| Formula | System | Method | Remark | Activation energy from the adsorbed state [eV] | Apparent activation energy (TS relative to the separated reactants) [eV] | Activation energy of the reverse reaction starting from the adsorbed products [eV] | Overall kinetic barrier for reaction and desorption (largest cumulative climb between any state and a later one) [eV] |
|---|---|---|---|---|---|---|---|
| amorphous SiO2 surface with an OH density of 4.1 nm⁻² | reaction O-H* + Si(nPr)(OMe)3 → O-Si(OMe)3* + C3H8 (first ligand exchange), 1.45 nm² slab cell | ωB97M-V//r2SCAN+rVV10 | r2SCAN+rVV10 missed its lab check on barriers; one patch of a glass that a learned potential made | 2.34 | 0.88 | 3.38 | 2.34 |